First-principles data

Formula  Space group  Case  Functional  Remark  Result
amorphous oxide with a metal composition of In:Ga:Zn = 4:1:1  -  In atom (bonded to 5 O at 2.05 to 2.23 Å), non-defective cell, melt-quench realization 3  HSE06 on r²SCAN geometries  such values missed their lab check, which had only other elements; a learned potential made the glass; the sign means little, as η is near 1  quadrupole coupling C_Q of ¹¹⁵In 218 MHz
Al2O3 glass  -  reaction Al-O + H2 → Al-H + H-O of one molecule with one Al-O bond, attack on Al bonded to 5 O, cleaving one typical 1.83 Å bond to O that links 3 Al, at 98° and 107° to that bond  PBE0-D3(BJ) on r²SCAN+rVV10 geometries  not checked against measurements; a learned potential made the glass; the search is unsure in glasses with a metal  energy of the molecule beside the bond before it reacts (relative to the free gas and the empty glass) 1.04 eV
methylated amorphous SiO2 (a model of SiOCH), with 2.8 Si-CH3 and 1.4 OH per nm², carrying the product of Ru(chd)(CO)3 → Ru(chd)(CO)2* + CO  -  reaction Ru(chd)(CO)2* + H2 → RuH(CO)2(chd·H)* (and then RuC8H10O2 leaves to the gas), 1.45 nm² cell, gas at 10 Pa  transition-state theory on HSE06-D3(BJ)//r²SCAN+rVV10  not checked against measurements; one patch of a glass that a learned potential made; the slab may have a lower form  log10 of the rate constant of the reaction from the adsorbed state in s⁻¹ (250 °C) 6.9
H-Ge(111) surface with each top Ge atom singly terminated  -  etch step (*Ge)GeHCl2 + HF(g) → *GeH + GeHCl2F(g) (HF breaking the last Ge-Ge back bond), supercell cross-section 1.25 nm²  transition-state theory on HSE06-D3(BJ)//r²SCAN+rVV10 with a ωB97M-V cluster correction  r2SCAN+rVV10 missed its lab check on barriers  log10 of the rate of crossing the barrier in s⁻¹ (from the gas at 1 Torr, per free site, 25 °C) -30.3; log10 of the rate of crossing the barrier in s⁻¹ (from the gas at 1 Torr, per free site, 250 °C) -16.1; log10 of the rate of crossing the barrier in s⁻¹ (from the gas at 1 Torr, per free site, 600 °C) -8.4; log10 of the rate constant of crossing the barrier in s⁻¹ (from the adsorbed state, 25 °C) -24.7; log10 of the rate constant of crossing the barrier in s⁻¹ (from the adsorbed state, 250 °C) -9.1
gas-phase reaction Co(Me-amd)2 → Co(Me-amd)(CH3) + CH3NCNCH3  -  Me-amd: N,N'-dimethylacetamidinate  PBE0-D3(BJ)  a ground state's spin is unsure; a bond opens before this saddle, over an unknown barrier  magnitude of the transition state's imaginary frequency 390 cm-1; C-C distance in the transition state (breaking bond) 2.251 Å; Co-N distance in the transition state (breaking bond) 3.612 Å; Co-C distance in the transition state (forming bond) 2.123 Å
Sc-terminated ScSi(010) with H at the transition state for inward diffusion  -  axes c < a < b, 1.7 H atoms/nm², between its most stable site on the surface and that up to 2.15 Å deep  rev-vdW-DF2  -  vibrational frequency of H in the fixed host (lower of two modes across the path) 958 cm⁻¹; vibrational frequency of H in the fixed host (higher of two modes across the path) 1736 cm⁻¹
clean RuAl(110) surface  -  O atom (bonded to Al and 2 Ru of the surface) of reacted N2O (split into N2 (on Ru) and O (on Al and Ru)), surface coverage 1.00 nm⁻²  r²SCAN on r²SCAN+rVV10 geometries  other products may be lower  Bader charge of O (ground state) -1.16 e; Bader charge of O (with the core hole, counting its charge) -0.80 e; adsorbate's gain of Bader electrons with the core hole (which overstates the charge transfer) 0.65
TiN(111), with a full layer of NH in the places of the next N  -  reaction N-H* + HfCl4 → N-HfCl3* + HCl (first ligand exchange), periodic surface cell, 0.93 nm²  r²SCAN+rVV10  -  H-Cl distance at the transition state (a bond that the reaction forms) 1.49 Å; Hf-N distance at the transition state (a bond that the reaction forms) 2.20 Å; N-H distance at the transition state (a bond that the reaction breaks) 1.45 Å; Hf-Cl distance at the transition state (a bond that the reaction breaks) 3.41 Å; lower bound on the transition state's imaginary frequency 622 cm-1
Hf2Si2O5N2 glass  -  reaction Si-O + H2O → Si-OH + H-O of one molecule with one Si-O bond, single site chosen for low TS energy: bond length 1.64 Å, attacked Si bound to 3 O and 1 N, leaving O bound to 1 Si and 2 Hf at 90° and 138° to the reacting bond  r²SCAN on r²SCAN+rVV10 geometries  barely checked against measurements; a learned potential made the glass; other bonds change too; probably about 0.2 eV too low, to judge by coupled cluster on molecules; the search is unsure in glasses with a metal; includes the molecule's move from another atom, where it may react more easily; the attacked bond doesn't fully break  activation barrier (from the molecule's lowest state beside the bond) 0.70 eV
tetragonal YC2  I4/mmm  averaged over orientations, single crystal with fully diffuse surfaces  PBEsol + a Boltzmann size-effect model  not checked against measurements; its bulk resistivity comes from a calculation that missed its lab check  thin-film resistivity at 295 K (5 nm thick) 23.0 μΩ cm; thin-film resistivity at 295 K (10 nm thick) 18.0 μΩ cm; thin-film resistivity at 295 K (20 nm thick) 15.4 μΩ cm; thin-film resistivity at 295 K (50 nm thick) 13.9 μΩ cm
wurtzite AlN co-doped with Be (16.7% of cation sites) and Si (16.7% of cation sites)  -  zero pressure, one Al32Be8Si8N48 SQS  hybrid DFT (HSE06)  this method missed its lab check  calculated band gap (counting any defect levels) 5.22 eV
Rh  No. 225  cadmium at a substitutional site (Cd(Rh))  RPBE  the same calculation in PBEsol missed its lab check  isotropic principal value of the elastic dipole (positive if it expands the crystal) 8.1 eV
a free-standing (111) film of 3 cation layers cut from polar orthorhombic (Pca21) HfO2  -  polar axis c, with 4 × (O replaced by 2 F) on each face per 45 Å² cell, faces named by its polarization as cut  r²SCAN+rVV10  not checked against measurements; the film left that phase as it relaxed, and what it became depends on the search  mean bond length of F bound to 1 cation (at the polarization's positive face) 1.89 Å; mean Bader charge of F bound to 1 cation (at the polarization's positive face) -0.65 e; mean bond length of F bound to 2 cations (at the polarization's positive face) 2.13 Å; mean Bader charge of F bound to 2 cations (at the polarization's positive face) -0.73 e; mean bond length of F bound to 3 cations (at the polarization's positive face) 2.22 Å; mean Bader charge of F bound to 3 cations (at the polarization's positive face) -0.77 e
4H-SiC  -  nitrogen–oxygen defect pair (N(i)–O(i)), most stable geometry for each charge state  hybrid DFT (HSE06)  not checked against measurements  lowest principal value of the elastic dipole (positive if it expands the crystal) (charge +2, Fermi level at the valence band top) 12.5 eV; middle principal value of the elastic dipole (positive if it expands the crystal) (charge +2, Fermi level at the valence band top) 13.5 eV; highest principal value of the elastic dipole (positive if it expands the crystal) (charge +2, Fermi level at the valence band top) 47.7 eV
the gas-phase dissociation SiH3(dmae)⁺ (rearranged) → SiH2(dmae) + H⁺  -  dmae: 2-dimethylaminoethoxo  ωB97M-V//ωB97X-D3(BJ)  not checked against measurements  dissociation energy at 0 K 9.69 eV
rock-salt Al0.67Sc0.33N doped with 12.5 at.% Gd (cation basis)  -  zero pressure, one Al26Sc16Gd6N48 SQS  r²SCAN+rVV10  not checked against measurements  lattice constant a 4.379 Å